| Crystal | Symmetry | Case | Theory | Remark | Highest zone-center phonon frequency [cm-1] |
|---|---|---|---|---|---|
| RbMgSbCl<sub>6</sub> | No. 149 | - | PET-OMAD-S (machine-learned potential) | without LO-TO splitting | 293 |
| Sc2GeS | P63/mmc | - | DFT-PBEsol | without LO-TO splitting | 312 |
| Zn6TiO8 | Fm-3m | +1.5% uniaxial strain along [111], other dimensions held | DFT-PBEsol | without LO-TO splitting | 607 |
| ordered W<sub>0.5</sub>Mo<sub>0.5</sub>Ru | No. 139 | - | DFT-PBEsol | without LO-TO splitting | 219 |
| Rb2PdF5 | P4/mmm | at 2.5 GPa | HSE12s | without LO-TO splitting | 571 |
| ordered Cd<sub>0.5</sub>Zn<sub>0.5</sub>Se<sub>0.25</sub>Te<sub>0.75</sub> | No. 8 | - | DFT-r2SCAN | without LO-TO splitting | 181 |
| B19 VPt | Pmma | +4.5% uniaxial strain along [001] | DFT-HSE06 | without LO-TO splitting | 236 |
| TiSnSe<sub>4</sub> | No. 12 | +2.4% biaxial strain in the (100) plane, other dimensions held | r2SCAN+D3(BJ) | without LO-TO splitting | 268 |